Calculated properties

| formula | symmetry | system | theory | remark | result | experiment |
|---|---|---|---|---|---|---|
| BI3 | P63/m | at 2 GPa | DFT-r2SCAN | - | hole eff. mass (directional harmonic avg.) 1.232 m_e | - |
| COS | R3m | - | TASK | - | hole eff. mass (directional harmonic avg.) 5.153 m_e | - |
| cubic Ta$_3$Pb$_4$NaO$_{12}$ | Im$\bar{3}$m, No. 229 | - | DFT-r2SCAN | - | hole eff. mass (directional harmonic avg.) 0.568 m_e | - |
| hexagonal La$_2$RbCsO$_4$ | P$\bar{6}$m2, No. 187 | uniaxial strain ε = -3% along [1$\bar{1}$00] | DFT-PBEsol | doubtful | hole eff. mass (directional harmonic avg.) 1.527 m_e | - |
| monoclinic C (carbon) | C2/m, No. 12 | uniaxial strain ε = +1% along [100] | mBJ | - | hole eff. mass (directional harmonic avg.) 0.548 m_e | unstrained C (diamond, Fd-3m): hole mass = 0.75 m_e (Hall effective mass) |
| HfSn2S6 | - | sheet, +2.4% biaxial strain in its plane | DFT-PBEsol | - | hole eff. mass (directional harmonic avg.) 0.386 m_e; E$_{strain}$ 11.41 meV per atom; avg. in-plane σ$_{2D}$ (tension > 0) 1.914 N/m | - |
| triclinic Ga$_3$AlTeSeS$_2$ | P1, No. 1 | P1 ordered phase, 50% dissimilar pairs | DFT (LDA) | doubtful | hole eff. mass (directional harmonic avg.) 0.355 m_e | - |
| orthorhombic PbSrCu$_2$Lu$_2$Te$_6$ | Amm2, No. 38 | - | DFT-PBEsol | - | hole eff. mass (directional harmonic avg.) 0.665 m_e | - |
| cubic FeYb$_2$H$_6$ | Fm$\bar{3}$m, No. 225 | - | DFT-r2SCAN | doubtful | hole eff. mass (directional harmonic avg.) 7.422 m_e | - |
| tetragonal LuNbO$_4$ (lutetium orthoniobate) | I4$_1$/amd, No. 141 | - | DFT-PBEsol | - | hole eff. mass (directional harmonic avg.) 1.449 m_e; Voigt–Reuss–Hill shear modulus 38.39 GPa; E$_{Hill}$ 105.7 GPa; stiffness matrix element C11 246.8 GPa; stiffness matrix element C12 82.09 GPa | - |
| LiBrI6 | R-3m, rhombohedral | - | DFT-PBEsol | - | hole eff. mass (directional harmonic avg.) 1.528 m_e; Voigt–Reuss–Hill shear modulus 5.58 GPa; E$_{Hill}$ 14.98 GPa; stiffness matrix element C11 24.77 GPa; stiffness matrix element C12 9.21 GPa | - |
| triclinic FeCuBr$_2$I$_2$ | P1, No. 1 | under biaxial strain of -2% in the (010) plane | DFT-r2SCAN | doubtful | hole eff. mass (directional harmonic avg.) 2.043 m_e | - |
| HgCN2 | R-3m | - | GLLB-SC | doubtful | hole eff. mass (directional harmonic avg.) 0.968 m_e | - |
| tetragonal CaK$_2$Br$_4$ | I4/mmm, No. 139 | - | DFT-PBEsol | - | hole eff. mass (directional harmonic avg.) 1.774 m_e | - |
| tetragonal Y$_2$TeO$_6$ | I$\bar{4}$2m, No. 121 | - | rMS-RPBEl | doubtful | hole eff. mass (directional harmonic avg.) 1.805 m_e | - |
| triclinic C$_{12}$H$_{14}$N$_4$O$_6$Zn | P$\bar{1}$, No. 2 | under 0.5 GPa | DFT (LDA) | doubtful | hole eff. mass (directional harmonic avg.) 2.621 m_e | - |
| rhombohedral AuPb$_2$O$_2$I | R$\bar{3}$m, No. 166 | - | DFT-r2SCAN | - | hole eff. mass (directional harmonic avg.) 0.988 m_e; Voigt–Reuss–Hill shear modulus 8.96 GPa; E$_{Hill}$ 25.47 GPa; stiffness matrix element C11 66.69 GPa; stiffness matrix element C12 43.19 GPa | - |
| trigonal V$_2$SnBaO$_8$ | P$\bar{3}$m1, No. 164 | - | WC | - | hole eff. mass (directional harmonic avg.) 2.048 m_e; Voigt–Reuss–Hill shear modulus 23.32 GPa; E$_{Hill}$ 63.73 GPa; stiffness matrix element C11 133.1 GPa; stiffness matrix element C12 73.07 GPa | - |
| CO2 | Pbcn | - | HSE06+D3 | doubtful | hole eff. mass (directional harmonic avg.) 3.464 m_e | - |
| trigonal ZnS (zinc(II) sulfide) | P3m1, No. 156 | - | DFT-PBEsol | - | hole eff. mass (directional harmonic avg.) 0.392 m_e | ZnS (phase not stated): hole mass = 0.59 m_e |
| trigonal IrLiS$_2$ | P$\bar{3}$m1, No. 164 | - | WC | - | hole eff. mass (directional harmonic avg.) 0.753 m_e | - |
| C10H9N3 | P-1 | at 1.5 GPa | rVV10 | - | hole eff. mass (directional harmonic avg.) 2.554 m_e | - |
| tetragonal Zr$_2$SiGeO$_8$ | I$\bar{4}$m2, No. 119 | - | SCAN+rVV10 | - | hole eff. mass (directional harmonic avg.) 2.615 m_e; median of the energy distribution of optical transitions 9.325 eV | - |
| orthorhombic CAuClSe | Cmcm, No. 63 | - | r2SCAN+rVV10 | - | hole eff. mass (directional harmonic avg.) 1.189 m_e | - |
| SrMoWS6 | C2/c | - | DFT-PBEsol | doubtful | hole eff. mass (directional harmonic avg.) 1.089 m_e | - |
| monoclinic SbNSe | P2$_1$/c, No. 14 | +2% (001) biaxial strain, out-of-plane dimension fixed | rev-vdW-DF2 | - | hole eff. mass (directional harmonic avg.) 0.311 m_e; E$_{strain}$ 0.610 meV per atom; average of the two in-plane principal stresses (tension taken as positive) 0.224 GPa | - |
| monoclinic CdHgSSe | Cm, No. 8 | - | DFT-r2SCAN | - | hole eff. mass (directional harmonic avg.) 0.133 m_e | - |
| monoclinic GaAlTe$_2$ | Cm, No. 8 | under biaxial strain of -1.5% in the (001) plane | r2SCAN+D3(BJ) | - | hole eff. mass (directional harmonic avg.) 0.327 m_e; E$_{strain}$ 4.037 meV per atom; average of the two in-plane principal stresses (tension taken as positive) -1.432 GPa | - |
| Y2TaNbN4O2 | Pm | - | HLE16 | - | hole eff. mass (directional harmonic avg.) 1.059 m_e | - |
| orthorhombic Cd$_3$MgSe$_2$Te$_2$ | Cmm2, No. 35 | - | DFT-PBEsol | - | hole eff. mass (directional harmonic avg.) 0.218 m_e; median of the energy distribution of optical transitions 4.528 eV | - |
| MgCdTe2 | P-4m2 | - | DFT-r2SCAN | - | hole eff. mass (directional harmonic avg.) 0.347 m_e; Voigt–Reuss–Hill shear modulus 13.90 GPa; E$_{Hill}$ 37.30 GPa; stiffness matrix element C11 61.87 GPa; stiffness matrix element C12 22.70 GPa | - |
| monoclinic C$_4$H$_7$I$_2$NS$_2$ | Cc, No. 9 | - | DFT (LDA) | doubtful | hole eff. mass (directional harmonic avg.) 3.495 m_e | - |